Formula & Symmetry & System & Theory & Remark & Result \\
\hline
(110) divanadium nitride surface & I4_1/amd & film 4.2 angstroms in thickness & DFT-PBEsol & - & density of states within about 0.2 eV of the Fermi energy 1.172 states/eV per atom \\
Si3C2Ge & I-4m2 & (100) surface, 4.9 Å film & DFT-PBEsol & - & density of states within about 0.2 eV of the Fermi energy 0.296 states/eV per atom \\
(010) W2MoGe3Si3 surface & Cm & film 7.0 angstroms in thickness & DFT-PBE & - & density of states within about 0.2 eV of the Fermi energy 0.743 states/eV per atom \\
ZrPtSe3Te & Cm & - & PBE+D3(BJ) & - & density of states within about 0.2 eV of the Fermi energy 0.261 states/eV per atom \\
HfTe2 & P-3m1 & sheet, 5 layers & LDA (VWN) & - & density of states within about 0.2 eV of the Fermi energy 0.302 states/eV per atom \\
Co2FeSi & Fm-3m & (110) surface, 7.8 Å film & DFT-PBEsol & - & density of states within about 0.2 eV of the Fermi energy 0.619 states/eV per atom; spin polarization around the Fermi energy -17.63 %; maximum site-projected spin moment 2.865 μ_B \\
(100) titanium monosilicide surface & Cmmm & film 5.4 angstroms in thickness & DFT-PBEsol & doubtful & density of states within about 0.2 eV of the Fermi energy 0.898 states/eV per atom \\
(0001) In3Sr surface & P6_3/mmc & film 5.0 angstroms in thickness & DFT-PBEsol & doubtful & density of states within about 0.2 eV of the Fermi energy 0.649 states/eV per atom \\